compound & space group & case & method & remark & result \\
\hline
amorphous phase of La2Si2O7 & - & reaction La-O + H2S → La-SH + H-O of one molecule with one La-O bond, single representative site, r(La–O) = 2.43 Å, 6 O on the attacked La, 1 Si + 2 La on the leaving O, angles to the bond 116°/136° & r2SCAN on r2SCAN+rVV10 geometries & not checked against measurements; a learned potential made the glass; other bonds change too; the search is unsure in glasses with a metal & pre-reactive complex energy relative to the separated reactants (free molecule and empty glass) 1.18 eV \\
hexagonal lanthanum oxide & No. 164 & pair made of an O vacancy and Y substituting for La, charge +1, spin 1/2, on the O site with 6 La at a mean 2.73 Å, about Cs symmetry, nucleus: La with 7 O at 2.35 to 2.75 Å, 3.82 Å from the atom with the most spin & PBEsol on HSE06 geometries & - & atomic spin population (Voronoi partitioning) 0.001 electrons \\
elementary step CH2CHCH2* → CH2CHCH* + H* on δ-phase Ni2Si(100) in the b < a < c axis setting (Ni termination) with Si pre-adsorbed at 11.5 per nm² & - & surface cell area 1.05 nm² & rev-vdW-DF2 & this method missed its lab check on clean surfaces' barriers; the surface itself rearranges; the barrier may be too high, as the path starts above the reactants' lowest state & intrinsic activation energy of the surface step, from the adsorbed reactant 1.45 eV \\
gas-phase oxygen transfer Ir(C2H4)(acac) + N2O → IrO(C2H4)(acac) + N2 & - & acac: acetylacetonate & ωB97X-D3(BJ) & spin-contaminated & entropy of activation at 298 K with respect to the free reactants (singlet channel, 1 bar standard state) -151.8 J/(mol K); ZPE contribution to ΔH‡ relative to the separated reactants on the singlet surface -3.8 kJ/mol \\